[DFT-r2SCAN] Ge-centred dangling bond with Si₂Ge back-bonds near the SiO2/Si0.5Ge0.5(001) interface with Si0.5Ge0.5 at its own relaxed lattice constant, 1.4 Å into the Si0.5Ge0.5 from interface 1, total charge 0, reaction: Ge-F + H2O → Ge-OH + HF (remark: one path at one site in one model; not checked against measurements): relative energy of the initial configuration (zero: neutral passivated defect alone + gaseous H2O) = -0.23 eV, transition-state energy relative to the isolated neutral passivated site and gas-phase H2O = 0.77 eV, ΔE of the final state (reference: passivated site alone at q = 0 and free H2O) = -0.03 eV